Computed values

Compound  Symmetry  Case  Theory  Remark  Result
pyrochlore Lu2Hf2O7  Fd-3m  -  PBE  -  VRH Poisson's ratio 0.265; aggregate compressional wave velocity V_P 5.625 km/s; transverse elastic wave velocity in the polycrystal 3.183 km/s; θ_D from elastic constants 451.1 K
Ag3In3AuSb  Pmm2  -  PBE  -  density of states N(E) averaged over approximately E_F ± 0.2 eV 0.341 states/eV per atom
HfSiC2  P6_3mc  under uniaxial strain of +3% in the [11-20] direction  optB88-vdW  -  calculated electronic band gap 1.31 eV
ScInGaAlN4  P1  67% unlike-species pairs, P1 ordering  PET-OMAD-S (machine-learned potential)  -  mean atomic volume 12.7 Å³ per atom
ordered ZnS0.8Te0.2  I-4m2  -  LAK  -  electron effective mass m* 0.22 m_e
Zr10SiAsSb6  P-31m  under uniaxial strain of +2% in the [0001] direction  LDA  -  calculated electronic band gap 0.00 eV
Fe-Pt-Pd-Ni compound FePtPdNi  Pmmm  biaxially strained by -4.5% in the (010) plane  LDA  -  magnetization M 1.09 μB per atom
cadmium mercury zinc sulfide CdHgZnS3  P3m1  -  PBE  -  electron effective mass m* 0.07 m_e
L11 CuPt  R-3m  on the lattice of NiPt  PBEsol  doubtful  density of states N(E) averaged over approximately E_F ± 0.2 eV 0.403 states/eV per atom
Ni-Cu-Al compound NiCu2Al  P2/m  biaxially strained by -0.5% in the (001) plane  optB86b-vdW  -  density of states N(E) averaged over approximately E_F ± 0.2 eV 0.437 states/eV per atom; average electron speed at the Fermi level 5.494 10⁵ m/s
Ti8CN7  Cmmm  +3% biaxial strain in the (001) plane  GFN1-xTB (tight binding)  -  mean atomic volume 9.6 Å³ per atom
W-Mo compound WMo2  P-3m1  under uniaxial strain of +3% in the [0001] direction  EAM (force field)  -  mean atomic volume 16.0 Å³ per atom